First-principles data

| crystal | symmetry | system | functional | result |
|---|---|---|---|---|
| trigonal CaYAu$_{2}$Ge$_{2}$ | P$\bar{3}$m1, no. 164 | - | r²SCAN | lowest optical phonon at the zone centre (negative if imaginary) -48.76 cm⁻¹ |
| tetragonal Nb$_{2}$MoCo | P4/mmm, no. 123 | uniaxially strained by +1.2% along [001] | LDA | density of states within about 0.2 eV of the Fermi level 1.000 states/eV per atom; mean Fermi velocity 2.895 10⁵ m/s; largest spin moment on one atom 0.000 μB |